Within r2SCAN+rVV10, Al2Sr3P4 in C2/c is found to have a B0 of 58 GPa.